Computed values

We ran r2SCAN+rVV10 on a polar o-phase (Pca21) HfO₂ (111) film with 2 layers of metal ions and vacuum on both sides (polarization along c, 1 F⁻ adsorbed on the positive surface and 1 O replaced by F on the negative surface per 45 Å² cell) (remark: not checked against measurements) and found that its (d_1,2 − d_bulk)/d_bulk for cation planes numbered from the +P face is -0.2 %.
When a freestanding (011)-oriented nonpolar Pbcn Hf₀.₅Zr₀.₅O₂ thin film with a thickness of 3 cation layers (orientation given in the axes of a 4.9 × 5.7 × 5.2 Å cell, Hf planes alternating with Zr planes, both faces clean) is calculated with r2SCAN+rVV10 (remark: this method missed its lab check; it may have no barrier to the lower form; only metastable), the Δd_1,2/d_bulk (cation layers counted from the higher-vacuum-level face) is -8.3 % and the Δd_2,3/d_bulk (cation layers counted from the higher-vacuum-level face) is -8.2 %.
When a freestanding (100)-oriented nonpolar Pbcn ZrO₂ thin film with a thickness of 6 cation layers (planes indexed using lattice constants 5.0, 5.6, 5.2 Å, after adsorption of 1 H₂O on each face of the 29 Å² cell) is calculated with r2SCAN+rVV10 (remark: not checked against measurements; the Pbcn crystal isn't quite a minimum), the relative change in interlayer spacing from the bulk value for cation layers 1 and 2 (layer 1 at the surface, mean of the two faces) is -7.2 %, the relative change in interlayer spacing from the bulk value for cation layers 2 and 3 (layer 1 at the surface, mean of the two faces) is 3.4 % and the relative change in interlayer spacing from the bulk value for cation layers 3 and 4 (layer 1 at the surface, mean of the two faces) is -5.5 %.